Simulation summary

| Compound | Symmetry | Case | Functional | Result |
|---|---|---|---|---|
| V2Al3 | C2/m | -1% uniaxial strain along [001] | DFT-r2SCAN | largest V–ligand distance in the first coordination shell 2.707 Å; average Poisson strain 0.294 % |
| VMoSi3Ge | Cm | +1.5% biaxial strain in the (100) plane | DFT-r2SCAN | largest V–ligand distance in the first coordination shell 2.653 Å; ε_zz (z normal to the (100) plane) -0.572 % |